DFT results

Within LDA, Sc7BiO4S8 (I4mm) is found to have a N(E) within ~0.4 eV of E$_{F}$ of 0.181 states/eV per atom.
Within HSE06, Cl substituting for S (site 3 of 3) in RbTlS5 (Cm) (1 in 20) (remark: doubtful: a label or description may not fit the structure that was computed) is found to have an average distance from the impurity site to the 2 nearest atoms of 2.738 Å.
A (101) slab of Zr$_{5}$MoRh$_{4}$ (P4/mmm) (12.9 Å thin film) was studied in HSE12s (remark: doubtful: it includes the strain energy of another functional's geometry), where its specific surface energy equals 2.32 J/m^2.
Within r²SCAN+SOC, Mo$_\text{W}$ in Ti$_{2}$WC$_{2}$ (R3m) (dopant: Mo, 25%) is found to have a N(E) within ~0.4 eV of E$_{F}$ of 0.295 states/eV per atom.
Within r2SCAN, Co$_{2}$PdNi (P$\bar{6}$m2) is found to have a V/N of 11.9 Å^3/atom.
Ag$_\text{Pt}$ in SrCa$_{3}$Pt (Pm$\bar{3}$m) (dopant: Ag, 25%) was studied in HSE06, where its N(E) within ~0.4 eV of E$_{F}$ equals 0.636 states/eV per atom.
Within vdW-DF-C09, the (100) surface of Ir3Co (Imm2) (4.0 Å film) (remark: doubtful: it includes the strain energy of another functional's geometry) is found to have a specific surface energy of 3.93 J/m^2.
A (110) slab of Cr$_{4}$Al (I4/m) (18.1 Å thin film) was studied in HSE03 (remark: doubtful: it includes the strain energy of another functional's geometry), where its specific surface energy equals 3.66 J/m^2.